aqueous [Ce(C2H5O7P2)(H2O)6], dodecahedral, doublet, ligand bound by 2 phosphoryl O, protonated at alcohol O and phosphoryl O; ligand, in any protonation state: 1-hydroxyethane-1,1-diphosphonate by ωB97M-V/SMD//B3LYP-D4 with no outer waters -> partial charge on Ce from IAO population analysis 1.42 e, summed intrinsic-atomic-orbital charge over the 1-hydroxyethane-1,1-diphosphonate ligand -2.18 e, average intrinsic atomic orbital (IAO) charge per coordinated water molecule 0.13 e, intrinsic atomic orbital (IAO) charge of the most positive hydrogen 0.427 e, net spin population (α − β) on Ce 1.01
aqueous [Ce(C6H12NO4)(H2O)4]²⁺, distorted dodecahedral, doublet, ligand bound by 2 alcohol OH, 1 amine N and 1 carboxyl O, protonated at coordinated alcohol O ×2; ligand, in any protonation state: bicinate by ωB97M-V/SMD//B3LYP-D4 with no outer waters -> partial charge on Ce from IAO population analysis 1.50 e, intrinsic atomic orbital charge on the bicinate ligand -0.17 e, average intrinsic atomic orbital (IAO) charge per coordinated water molecule 0.17 e, intrinsic atomic orbital (IAO) charge of the most positive hydrogen 0.431 e, net spin population (α − β) on Ce 1.01